Compound	Case	Theory	Domain wall width 2ξ from a tanh fit [Å]
the 180° domain wall on (10-10) in R3c LiNbO3	the X wall	r2SCAN+rVV10	2.1